Computed values

| Formula | System | Functional | Remark | E_seg at the most stable segregation site, relative to a substitutional site in bulk RhAl (negative if bound) [eV] |
|---|---|---|---|---|
| germanium atom replacing rhodium at the Σ3 [1-10](111) symmetric tilt grain boundary in RhAl of CsCl type | one impurity atom per 0.61 nm² | GGA-PBEsol | not checked against measurements; the solute relaxes over 1 Å off that site | -1.94 |